{"formula": "monoclinic Al2Te2S", "sg": "C2, #5", "xc": "r2SCAN+rVV10", "density [g/cm³]": 3.70, "energy above competing phases [meV/atom]": 72, "cohesive energy [eV/atom]": 3.82}
{"formula": "orthorhombic Sr3PbSe4", "sg": "Cmcm, #63", "xc": "r2SCAN+rVV10", "density [g/cm³]": 5.45, "energy above competing phases [meV/atom]": 34, "cohesive energy [eV/atom]": 4.39}
{"formula": "monoclinic Bi2CdS4", "sg": "C2/m, #12", "case": "NM calculation", "xc": "r2SCAN+rVV10", "density [g/cm³]": 6.41, "cohesive energy [eV/atom]": 3.23}
{"formula": "monoclinic BaCr2RuO6", "sg": "C2/m, #12", "xc": "r2SCAN+U", "density [g/cm³]": 6.27, "energy above competing phases [meV/atom]": 48, "states at Fermi level [per eV per atom]": 0.09}
{"formula": "trigonal RhPd2", "sg": "P-3m1, #164", "xc": "r2SCAN", "density [g/cm³]": 12.03, "energy above competing phases [meV/atom]": 11, "cohesive energy [eV/atom]": 4.54, "states at Fermi level [per eV per atom]": 1.37}
{"formula": "monoclinic YMoAlC", "sg": "C2/m, #12", "xc": "r2SCAN", "density [g/cm³]": 5.73, "energy above competing phases [meV/atom]": 107, "cohesive energy [eV/atom]": 5.60, "states at Fermi level [per eV per atom]": 0.39}
{"formula": "Ti3W2B4C3", "sg": "P-6m2", "xc": "r2SCAN", "density [g/cm³]": 8.65, "energy above competing phases [meV/atom]": 100, "cohesive energy [eV/atom]": 7.16, "states at Fermi level [per eV per atom]": 0.25}
{"formula": "hexagonal Ga5AlAs6", "sg": "P6_3cm, #185", "xc": "r2SCAN", "density [g/cm³]": 5.02, "energy above competing phases [meV/atom]": 6, "cohesive energy [eV/atom]": 3.39}
{"formula": "tetragonal TiMnSb", "sg": "P4/nmm, #129", "xc": "r2SCAN", "density [g/cm³]": 6.74, "energy above competing phases [meV/atom]": -26, "cohesive energy [eV/atom]": 3.89, "states at Fermi level [per eV per atom]": 0.43}
{"formula": "monoclinic Mg3SeS2", "sg": "Cc, #9", "xc": "r2SCAN", "density [g/cm³]": 2.51, "energy above competing phases [meV/atom]": 27, "cohesive energy [eV/atom]": 3.84}
{"formula": "Fe2Au5As3", "sg": "P21", "xc": "r2SCAN+rVV10", "density [g/cm³]": 13.17, "energy above competing phases [meV/atom]": 109, "cohesive energy [eV/atom]": 3.78, "states at Fermi level [per eV per atom]": 0.32}
{"formula": "tetragonal TmScCr4Si4", "sg": "P4/mmm, #123", "xc": "r2SCAN", "density [g/cm³]": 5.52, "energy above competing phases [meV/atom]": -33, "states at Fermi level [per eV per atom]": 0.43}
{"formula": "trigonal La5YGe4", "sg": "P312, #149", "xc": "r2SCAN", "density [g/cm³]": 6.04, "energy above competing phases [meV/atom]": 107, "cohesive energy [eV/atom]": 4.75, "states at Fermi level [per eV per atom]": 0.60}
{"formula": "monoclinic Mn2HfSe4", "sg": "P2_1/m, #11", "xc": "r2SCAN+rVV10", "density [g/cm³]": 6.53, "energy above competing phases [meV/atom]": 5, "cohesive energy [eV/atom]": 4.68}
{"formula": "GaTiSbO6", "sg": "P21/c", "xc": "r2SCAN+rVV10", "density [g/cm³]": 5.84, "energy above competing phases [meV/atom]": -3, "cohesive energy [eV/atom]": 5.47}
{"formula": "rhombohedral Sr5O3", "sg": "R-3m, #166", "xc": "r2SCAN", "density [g/cm³]": 4.11, "energy above competing phases [meV/atom]": 118, "cohesive energy [eV/atom]": 4.30, "states at Fermi level [per eV per atom]": 0.31}